Computed values

At the TM level, the (101) facet of Pd₂AgCu₃ (space group P4/mmm) (11.4 Å thick film) (remark: doubtful: it includes the strain energy of another functional's geometry) shows a surface energy per unit area of 2.04 J m-2.
At the PBEsol level, the (112̄0) facet of NiPtBi₂ (space group P3̄m1) (6.4 Å thick film) shows a surface energy per unit area of 0.91 J m-2.
At the BLYP level, the (101̄1) facet of D019 Ti₃Sn (space group P6₃/mmc) (10.3 Å thick film) (remark: doubtful: it includes the strain energy of another functional's geometry) shows a surface energy per unit area of 1.31 J m-2.
According to r²SCAN+D3(BJ), the (101̄0) facet of La₆ZnBi₂ (space group P6̄2m) (22.4 Å thick film) has a surface energy per unit area of 0.97 J m-2.
At the PBEsol level, the (001) facet of ZrNb₂Mo₂ (space group Cmcm) (7.0 Å thick film) shows a surface energy per unit area of 2.45 J m-2.
According to PET-OMat-S (machine-learned potential), the (010) facet of Nb₂WRuO₈ (space group Cmmm) (3.4 Å thick film) has a surface energy per unit area of 0.76 J m-2.
At the HSE06 level, the (100) facet of Ni₂Si (dinickel silicide) (space group P4/nmm) (8.5 Å thick film) (remark: doubtful: it includes the strain energy of another functional's geometry) shows a surface energy per unit area of 1.98 J m-2.
At the PBEsol+D3(BJ) level, the (110) facet of wurtzite-derived Mg₂SbN₃ (10.2 Å thick film) (remark: doubtful: it includes the strain energy of another functional's geometry) shows a surface energy per unit area of 2.11 J m-2.
At the PET-OMat-S (machine-learned potential) level, the (100) facet of In₄GaNAs₄ (space group I4̄) (13.6 Å thick film) shows a surface energy per unit area of 0.73 J m-2.
According to r²SCAN+D3(BJ), the (100) surface of BeHg3S4 (space group I-42m) (8.4 Å film) has a surface energy per unit area of 0.73 J m-2.
At the r2SCAN level, the (110) surface of Ti8C3N2 (space group C2/m) (15.4 Å film) shows a surface energy per unit area of 2.54 J m-2.
According to PET-OMat-S (machine-learned potential), the (100) facet of VMo₄ (space group C2/m) (12.6 Å thick film) has a surface energy per unit area of 2.82 J m-2.
According to r2SCAN, the (0001) facet of MgPd₆Ga₈ (space group R3̄) (10.3 Å thick film) has a surface energy per unit area of 1.22 J m-2.
At the TM level, the (110) surface of Ru2GeSi (space group Fm-3m) (6.3 Å film) (remark: doubtful: it includes the strain energy of another functional's geometry) shows a surface energy per unit area of 1.97 J m-2.
According to vdW-DF2, the (110) surface of Ca4Mg (space group P-421c) (9.9 Å film) (remark: doubtful: it includes the strain energy of another functional's geometry) has a surface energy per unit area of 0.42 J m-2.
At the SevenNet-0 (machine-learned potential) level, the (010) facet of Ga₃Al₂NP₄ (space group Cm) (3.7 Å thick film) shows a surface energy per unit area of 0.50 J m-2.
At the LDA level, the (110) surface of Ag9Cu (space group Pmmm) (9.3 Å film) (remark: doubtful: it includes the strain energy of another functional's geometry) shows a surface energy per unit area of 1.22 J m-2.
At the PET-MAD-S 1.6 (machine-learned potential) level, the (101̄1) facet of Au₂AgSn₄ (space group R3̄m) (11.6 Å thick film) shows a surface energy per unit area of 0.59 J m-2.
At the LDA level, the (110) facet of SrGa₂Al (space group Pnma) (9.1 Å thick film) (remark: doubtful: it includes the strain energy of another functional's geometry) shows a surface energy per unit area of 1.00 J m-2.
According to r2SCAN, the (101̄0) facet of ScCoGe (space group P6̄2m) (11.0 Å thick film) has a surface energy per unit area of 2.14 J m-2.
At the r2SCAN level, the (010) facet of Sc₃TeSe (space group P2₁/m) (7.8 Å thick film) shows a surface energy per unit area of 1.03 J m-2.
At the MS-PBEl level, the (110) facet of LaYAgCu (space group F4̄3m) (12.7 Å thick film) (remark: doubtful: it includes the strain energy of another functional's geometry) shows a surface energy per unit area of 0.88 J m-2.
At the MEAM (force field) level, the (110) surface of TiV5 (space group C2/m) (14.5 Å film) shows a surface energy per unit area of 2.41 J m-2.
At the r²SCAN+D3(BJ) level, the (110) facet of Sc₄AgCu (space group P4/mmm) (9.1 Å thick film) shows a surface energy per unit area of 1.50 J m-2.
According to WC, the (010) facet of Rb₂Se₅ (space group C2/m) (8.5 Å thick film) has a surface energy per unit area of 0.26 J m-2.
According to r2SCAN, the (100) surface of Mn3Ga2Al2 (space group C2/m) (8.1 Å film) has a surface energy per unit area of 1.52 J m-2.
At the PBEsol level, the (010) surface of Ga4AlP4Sb (space group Cm) (5.9 Å film) shows a surface energy per unit area of 0.83 J m-2.
At the WC level, the (101) facet of AuGaSe₂ (space group I4̄2m) (5.1 Å thick film) (remark: doubtful: it includes the strain energy of another functional's geometry) shows a surface energy per unit area of 0.34 J m-2.
According to HSE06, the (110) facet of Y₅AgIn₄ (space group P4/mmm) (10.0 Å thick film) (remark: doubtful: it includes the strain energy of another functional's geometry) has a surface energy per unit area of 0.95 J m-2.
At the HSE06 level, the (112̄0) facet of BaSrPtZn (space group R3m) (6.7 Å thick film) (remark: doubtful: it includes the strain energy of another functional's geometry) shows a surface energy per unit area of 0.56 J m-2.
According to MACE-MPA-0 (machine-learned potential), the (101̄0) facet of HfN (hafnium nitride) (space group P6₃/mmc) (5.4 Å thick film) has a surface energy per unit area of 1.77 J m-2.
According to PBEsol, the (100) facet of AuSnAs (space group C2) (10.0 Å thick film) has a surface energy per unit area of 0.44 J m-2.